m-hafnium oxide, complex of a Sn atom occupying a Hf lattice site and a Sn atom occupying a Hf lattice site, charge +1, spin 1/2, about C1 symmetry, nucleus: Sn with 6 O at 2.03 to 2.20 Å, part of the defect, 3.88 Å from the atom with the most spin
functional: PBEsol on HSE06 geometries
net spin on the atom (in its Voronoi cell): -0.001 electrons